Simulation summary

compound; space group; case; theory; remark; result
bare Ge(100), with buckled dimers (p(2×2)); -; "C atom (bonded to H, 2 C and Ru; C-C 1.42 to 1.44 Å, C-Ru 2.20 Å; one of 4 alike) of intact adsorbed Ru(EtCp)2, coverage 0.78 per nm²"; r2SCAN ΔSCF on r2SCAN+rVV10 geometries; "its lab check passed, but had no case like this; partly dissociated, with a bond stretched by over 18%"; core-level C 1s binding energy (from the vacuum level of the adsorbate-free surface, calibrated to one measured line) 289.92 eV
tetragonal germanium dioxide; -; Mo_{Ge} center, charge 0, spin 1, about D2h symmetry, nucleus: O with 2 Ge at 1.87 Å and 1 Mo at 1.97 Å, 1.97 Å from the atom with the most spin, mean of 2 alike; PBEsol on HSE06 geometries; -; "isotropic ¹⁷O hyperfine coupling a 4.37 MHz; axial ¹⁷O hyperfine coupling b (A∥ = a + 2b) 1.43 MHz; quadrupole coupling eQVzz/h of ¹⁷O 4.68 MHz; net spin on the atom (in its Voronoi cell) 0.022 electrons"
elementary step Rh(CH₂CHCH₂)(CO)₂* → Rh(CH₂CHCH)(CO)₂* + H* on CH₂CHCH₂-covered Rh(211) with 1.9 preadsorbed CH₂CHCH₂ per nm²; -; supercell area of 1.07 nm²; harmonic transition-state theory on rev-vdW-DF2; "this method missed its lab check on clean surfaces' barriers; the layer rearranges into a higher form than its reference, and a lower one may exist; may be too fast, as any rise to the separated fragments isn't counted"; "log10 of the forward rate constant in s⁻¹ (200 °C) 10.0; log10 of the forward rate constant in s⁻¹ (300 °C) 10.5; log10 of the forward rate constant in s⁻¹ (400 °C) 10.8"
gaseous Pd(allyl)(NH2); -; name: (allyl)(amido)palladium; binary-encounter-Bethe (BEB) theory on G0W0 levels//ωB97X-D3(BJ); not checked against measurements; "total electron-impact ionization cross section at 10 eV 0.671 Å²; total electron-impact ionization cross section at 12 eV 1.88 Å²; total electron-impact ionization cross section at 15 eV 4.02 Å²; total electron-impact ionization cross section at 20 eV 7.82 Å²; total electron-impact ionization cross section at 30 eV 13.1 Å²; total electron-impact ionization cross section at 50 eV 17.3 Å²"
hydroxylated monoclinic HfO2(-111), with 2.3 terminal OH and 2.3 bridging OH per nm²; -; "band of the symmetric Hf-O stretch of OH bonded to two Hf (mixed with the symmetric Hf-O stretch of O bonded to two Hf; 3 modes per cell) at the reacting site before the step (O)2HfCl2* + H2O → (O)2HfCl(OH)* + HCl (earlier: HfCl4 binds at O-H and loses Cl as HCl, then the grafted group loses Cl as HCl to another O-H), 1.3 nm² cell"; r2SCAN+rVV10; "such values missed their lab check in r2SCAN+rVV10; less sure, as it couples to atoms that were held"; "harmonic wavenumber of the band's lowest mode 475 cm-1; harmonic wavenumber of the band's highest mode 484 cm-1; harmonic wavenumber (as seen by a field normal to the surface) 484 cm-1; harmonic wavenumber (as seen by a field parallel to the surface) 475 cm-1"
InAl₇N₈; No. 8; Pt_{Al} center, atomically ordered alloy, substitution at the 2a Wyckoff site, 4 neighbouring N atoms, average site–N distance 1.91 Å; G0W0 from r2SCAN + r2SCAN relaxation energies; "spin-orbit coupling matters here, and is left out; less sure for a partly filled d or f shell; an unsure finite-size correction; the host's gap may be too narrow; not converged with the cell's size; not checked against measurements"; transition level above valence band (-2/-3) 4.29 eV
unsupported (001) nanosheet comprising 8 cationic layers of orthorhombic Pca21-Hf₀.₅Zr₀.₅O₂; -; 1 O²⁻ per 53 Å² in excess on the positive surface with an equal deficit on the negative surface, 1×2 cell, Hf and Zr occupying alternate planes, polar along c; r2SCAN on r2SCAN+rVV10 geometries; not checked against measurements; vacuum level at the polarization's positive face minus that at its negative face -0.49 eV
an N dangling bond (backed by three Al) near the interface of Al2O3 on Al0.25Ga0.75N(0001); -; 1.1 Å into the Al0.25Ga0.75N from interface 2, the N face, (000-1), of Al0.25Ga0.75N against Al2O3, total charge 0, reaction: N-H + H′2 → N-H′ + HH′; r2SCAN + transition-state theory with a kT/h prefactor; "one path at one site in one model; not checked against measurements"; "log10 of the zero-point-corrected forward rate per second (at 125 °C) -10.7; log10 of the zero-point-corrected forward rate per second (at 400 °C) -0.8; log10 of the zero-point-corrected reverse rate per second (at 125 °C) -10.7; log10 of the zero-point-corrected reverse rate per second (at 400 °C) -0.8"
cubic indium oxide; -; N_{O}-Zn_{In} pair, charge +3, C1 symmetry, local vibrational mode: the 2nd highest of 3, an asymmetric O-N-O stretch; r2SCAN; its lab check passed, but had no case like this; isotope shift of the harmonic wavenumber (¹⁵N in place of ¹⁴N at the defect's N) -19.2 cm-1
interstitial H in amorphous In-Sb oxide (In:Sb = 5:1); -; mean over sites, Fermi level at the conduction band minimum, against ½H2; r2SCAN; "a learned potential made the glass; not checked against measurements; some of its traps are shallow in r2SCAN, and may ionise in a larger cell"; formation energy (charge -1) 0.64 eV
Ir(acac)3* → Ir(CH₃C(O)CC(CH₃)O)(acac)2* + H* on CO-modified Ir(211) (CO coverage 5.5 nm⁻²); -; 1.82 nm² cell, acac: acetylacetonate; optB88-vdW//rev-vdW-DF2; the same calculation in rev-vdW-DF2 missed its lab check on clean surfaces' barriers; "activation barrier from the adsorbed reactant 0.55 eV; energy of the transition state less that on the clean surface, both relative to the gas 0.80 eV"
amorphous In-Ga-O with In:Ga = 1:1; -; "In atom (bonded to 6 O; 3.56 Å from the defect) at interstitial H (charge -1; as a hydroxyl; nearest metals Ga at 2.3 Å, Ga at 2.5 Å, In at 2.5 Å, In at 3.2 Å and In at 3.2 Å)"; LAK on r2SCAN geometries; "such values missed their lab check, which had only other elements; a learned potential made the glass; metals trap two of the electrons, and in HSE06 such forms are almost never as stable as charge +1; includes a lasting rearrangement of the glass"; quadrupole coupling C_Q of ¹¹⁵In -284 MHz